Calculated properties

trigonal CdHgAsCl in P3m1, external pressure of 0.5 GPa
functional: r²SCAN+rVV10
N(E) within ~0.2 eV of EF: 0.141 states/eV per atom

tetragonal GeSn4S2Te3 in I4mm, external pressure of 1 GPa
functional: SevenNet-l3i5 (machine-learned potential)
cell volume per atom: 28.4 A^3/atom

tetragonal PdPtGaAl in P4mm
functional: DFT-PBEsol
density: 11.49 g/cc
⟨dNN⟩: 2.637 angstrom
a-axis length: 3.062 angstrom
c-axis length: 6.137 angstrom
⟨d⟩ from the Pt site to its 8 NNs: 2.657 angstrom

tetragonal Ba2ScGaO4F2 in I4/mmm, (110) plane strained biaxially by +1%
functional: MACE-MPA-0 (machine-learned potential)
strain energy: 1.360 meV per atom
mean biaxial stress (tension positive): 1.508 GPa

orthorhombic HfTiN in Pmn21
functional: MACE-MPA-0 (machine-learned potential)
cell volume per atom: 13.9 A^3/atom

trigonal SrGeTeS6 in P-31m
functional: DFT-r2SCAN
cell volume per atom: 25.0 A^3/atom

cubic LiAg2Ge in Fm-3m
functional: PBEsol+D3(BJ)
remark: doubtful: it includes the strain energy of another functional's geometry
formation energy per atom: -0.17 eV per atom

TaMo in Pm-3m
functional: DFT-PBE
N(E) within ~0.2 eV of EF: 0.588 states/eV per atom

PbTiO2Se in P4/mmm
functional: DFT-r2SCAN
remark: without LO-TO splitting
highest-frequency Γ mode without LO–TO splitting: 371 1/cm

orthorhombic TaRuIrCo in Pmmm
functional: DFT-PBE
a-axis length: 3.798 angstrom
cell parameter along the b axis: 3.821 angstrom
c-axis length: 3.871 angstrom
density: 15.76 g/cc
⟨dNN⟩: 2.694 angstrom
shortest Co–neighbor distance in the first coordination shell: 2.694 angstrom

TaNbSb2 in P1, Cm order
functional: PET-OMat-S+D3(BJ) (machine-learned potential)
cell volume per atom: 20.8 A^3/atom

TiTa2NbC4 in P2/m, -1.6% uniaxial strain along [010]
functional: DFT-PBE
N(E) within ~0.2 eV of EF: 0.317 states/eV per atom
strain energy: 4.711 meV per atom
uniaxial stress (+ tensile, − compressive): -8.420 GPa